R-3m PtCoO2(01-12) on C2/c BiO2(11-1); r²SCAN+rVV10 (remark: this method failed a lab check: work of separation); interface separation energy 1.23 J/m²
cubic KZnF₃(100) with a cubic KMgF₃(100) overlayer; r²SCAN+rVV10; interface separation energy 1.41 J/m²; shortest interatomic distance across the interface 1.96 angstrom; interface dipole barrier 1.11 eV
orthorhombic CsS(101) with a B1 NaI(110) overlayer, fit 2; r²SCAN+rVV10; interface separation energy 0.254 J/m²; shortest interatomic distance across the interface 2.76 angstrom; interface dipole barrier 2.52 eV
cubic SrSe(100) with a NaCl-type NdTe(100) overlayer, fit 2; r²SCAN+rVV10 (remark: this method failed a lab check: work of separation); interface separation energy 0.363 J/m²
monoclinic Lu₂SiO₅(10-1) with a cubic Xe(110) overlayer; r²SCAN+rVV10; interface separation energy 0.143 J/m²; shortest interatomic distance across the interface 3.48 angstrom; interface dipole barrier -0.321 eV
cubic AlSb(110) with an α-W(110) overlayer; r²SCAN+rVV10 (remark: this method failed a lab check: work of separation); interface separation energy 2.49 J/m²
trigonal MgBr₂(0001) with an orthorhombic Ru₄Si₃(001) overlayer; r²SCAN+rVV10 (remark: this method failed a lab check: work of separation); interface separation energy 0.307 J/m²
orthorhombic W₂C(101) with a rhombohedral Y₂C(0001) overlayer; r²SCAN+rVV10; interface separation energy 3.35 J/m²; shortest interatomic distance across the interface 2.54 angstrom; work function difference (film minus the substrate) -0.411 eV
hexagonal MnBi(10-10) with a face-centered cubic Ag(110) overlayer; r²SCAN+rVV10; interface separation energy 1.48 J/m²; shortest interatomic distance across the interface 2.81 angstrom; work function difference (film minus the substrate) -0.309 eV
I-42d ZnSnP2(110) on I-4 BAsO4(100); r²SCAN+rVV10; interface separation energy 0.604 J/m²; shortest interatomic distance across the interface 1.58 angstrom; interface dipole barrier -0.641 eV
hexagonal MoTe₂(0001) with a fluorite-type HgF₂(111) overlayer; r²SCAN+rVV10; interface separation energy 0.607 J/m²; shortest interatomic distance across the interface 2.73 angstrom; interface dipole barrier 1.23 eV
Fm-3m NaI(100) on Pbam Ca2SnO4(101); r²SCAN+rVV10; interface separation energy 0.503 J/m²; shortest interatomic distance across the interface 2.22 angstrom; interface dipole barrier 0.744 eV
cubic TbHg(111) with a cubic Ca(111) overlayer; r²SCAN+rVV10; interface separation energy 1.61 J/m²; shortest interatomic distance across the interface 2.94 angstrom; work function difference (film minus the substrate) -0.770 eV
Pm-3m TmTl(100) on Fm-3m LiF(100); r²SCAN+rVV10 (remark: this method failed a lab check: work of separation); interface separation energy 0.351 J/m²
orthorhombic AlGaN₂(010) [wurtzite (10-10)] with a monoclinic Nb₂Se(100) overlayer; r²SCAN+rVV10 (remark: this method failed a lab check: work of separation); interface separation energy 1.53 J/m²
PuBr3-type DyCl₃(010) with a tetragonal FePt(100) overlayer; r²SCAN+rVV10 (remark: this method failed a lab check: work of separation); interface separation energy 0.317 J/m²
bcc Cr(110) with a fcc Cu(110) overlayer; r²SCAN+rVV10; interface separation energy 3.56 J/m²; shortest interatomic distance across the interface 2.39 angstrom; work function difference (film minus the substrate) -0.284 eV
bilayer NbPdTe5; r²SCAN+rVV10 (remark: this method failed a lab check: work of separation); separation work 0.328 J/m²
β-PbF₂(110) with a rutile RuO₂(101) overlayer; r²SCAN+rVV10 (remark: this method failed a lab check: work of separation); interface separation energy 0.778 J/m²
post-perovskite CaPtO₃(010) with a rhombohedral Sr₂NBr(10-14) overlayer; r²SCAN+rVV10; interface separation energy 2.57 J/m²; shortest interatomic distance across the interface 2.25 angstrom; interface dipole barrier -5.93 eV
trigonal La₂O₂S(0001) with a Mn5Si3-type Y₅Si₃(0001) overlayer; r²SCAN+rVV10 (remark: this method failed a lab check: work of separation); interface separation energy 1.32 J/m²
trigonal Pr₂O₃(01-11) with a trigonal SiO₂(10-10) overlayer; r²SCAN+rVV10; interface separation energy 2.86 J/m²; shortest interatomic distance across the interface 1.58 angstrom; interface dipole barrier 2.30 eV
cubic SrTiO₃(100) with a tetragonal BiOI(001) overlayer; r²SCAN+rVV10; interface separation energy 0.396 J/m²; shortest interatomic distance across the interface 3.18 angstrom; interface dipole barrier -0.795 eV
chalcopyrite CuBS₂(101) with a tetragonal La₂Pd₂O₅(100) overlayer; r²SCAN+rVV10; interface separation energy 1.03 J/m²; shortest interatomic distance across the interface 1.35 angstrom; interface dipole barrier -1.43 eV